Simulation summary

Crystal & Space group & Case & Functional & Remark & Result \\
\hline
ReMo3S8 & Imm2 & - & optB88-vdW & doubtful: it includes the strain energy of another functional's geometry & formation energy -0.9 eV atom⁻¹ \\
Ba3SrCa2Mo2O12 & P-4m2 & - & r2SCAN & - & calculated band gap 2.5 eV \\
MnNiSeTe & P3m1 & - & PBE & - & electronic DOS in a window of about ±0.2 eV centered on the Fermi energy 0.473 states/eV per atom; average band velocity magnitude at E$_F$ 3.905 10⁵ m/s; DOS spin polarization near E$_F$ 37.81 %; largest local magnetic moment (spin contribution) 3.704 Bohr magnetons \\
CaMn2Te3 & P-3m1 & neutral Ca vacancy, 24-atom cell, from the pure elements & PBEsol & not the ground state & E$_{form}$ 2.6 eV \\
Al$_2$As$_2$InSb & Imm2 & (010)-oriented surface, 6.4 Å thick film & PBEsol & - & surface energy per unit area 0.7 J/m^2 \\
TiVO4 & P21/m & - & revTPSS & doubtful: it includes the strain energy of another functional's geometry & formation energy -2.6 eV atom⁻¹ \\
ordered HgS$_{0.5}$Se$_{0.5}$ & Pmc2$_1$ & (110)-oriented surface, 7.4 Å thick film & LDA & - & calculated direct band gap 0.582 eV \\
AlInMg$_2$O$_{10}$P$_2$ & P2$_1$ & neutral lithium at an interstitial site (Li$_{i}$), 32-site supercell, all Δμ = 0 relative to the elemental phases & AM05 & doubtful: it includes the strain energy of another functional's geometry & E$_{form}$ -0.1 eV \\
AgAl$_2$Cu & R3m & - & MACE-MPA-0 (machine-learned potential) & without LO-TO splitting & highest Γ-point phonon frequency 285 cm⁻¹ \\
layered α-AlLiO$_2$ & - & (11$\bar{2}$0)-oriented surface, 5.6 Å thick film & PBEsol & - & mean nearest-neighbour (NN) spacing 1.846 Å; vertical distance between the film's topmost and bottommost nuclei 4.257 Å; shortest interatomic distance d$_{min}$ 1.769 Å \\
Cu$_2$Sb$_2$Sr & P4/nmm & (100)-oriented surface, 6.9 Å thick film & vdW-DF & - & work function 4.0 eV \\
MoTa & Cmmm & (010)-oriented surface, 11.5 Å thick film & EAM (force field) & - & surface energy per unit area 2.2 J/m^2 \\
In$_2$N$_5$Sc$_2$Y & C2/m & (100)-oriented surface, 14.0 Å thick film & PBE & doubtful: it includes the strain energy of another functional's geometry & surface energy per unit area 2.2 J/m^2 \\
Ge$_2$NbSi$_2$Ti$_3$ & Pmmm & substitutional antimony on the silicon site (Sb$_{Si}$), x_Sb = 25% & PBEsol & - & electronic DOS in a window of about ±0.4 eV centered on the Fermi energy 0.580 states/eV per atom \\
Ni$_2$Si$_2$Y & I4/mmm & - & PBE & doubtful: it includes the strain energy of another functional's geometry & formation energy -0.8 eV atom⁻¹ \\
1T-PtSSe & - & two-dimensional structure, 3L & WC & doubtful & electronic DOS in a window of about ±0.2 eV centered on the Fermi energy 0.142 states/eV per atom \\
KO3Cl phase II & R3m & Sr substituting for K, 1 in 7 & r2SCAN & doubtful: it includes the strain energy of another functional's geometry & substitution energy E$_{sub}$ 0.6 eV \\
ordered In$_{0.5}$Ga$_{0.5}$N & Cm & (010)-oriented surface, 5.0 Å thick film & LDA & - & ionization potential (IP) 5.7 eV \\
Cs2FI & P4/mbm & - & PBEsol & - & second-order elastic constant C$_{13}$ 6.45 GPa; second-order elastic constant C$_{33}$ 36.50 GPa; second-order elastic constant C$_{44}$ 5.78 GPa; polycrystalline Poisson's ratio ν (Hill average) 0.289; polycrystalline longitudinal elastic wave velocity v$_l$ 2.192 km s⁻¹; polycrystalline transverse sound velocity 1.194 km s⁻¹ \\
NaFe4Sb12 & Im-3 & neutral Sb vacancy, 34-atom cell & PBEsol & - & maximum displacement of a host atom from its unrelaxed position 0.321 Å \\
N$_2$OSi$_2$ & Cmc2$_1$ & - & HSEsol & - & calculated band gap 6.5 eV \\
ordered TiSi$_{0.5}$Ge$_{0.5}$ & P$\bar{6}$m2 & (11$\bar{2}$0)-oriented surface, 7.0 Å thick film & PBEsol & - & surface energy per unit area 1.7 J/m^2 \\
C$_4$NbSi$_2$Ta & P3m1 & neutral interstitial tantalum (Ta$_{i}$), 32-atom simulation cell & PBE & - & electronic DOS in a window of about ±0.4 eV centered on the Fermi energy 0.294 states/eV per atom \\
A15 GaMo$_3$ & Pm$\bar{3}$n & substitutional zinc on the gallium site (Zn$_{Ga}$), x_Zn = 25% & LDA & - & electronic DOS in a window of about ±0.4 eV centered on the Fermi energy 0.460 states/eV per atom \\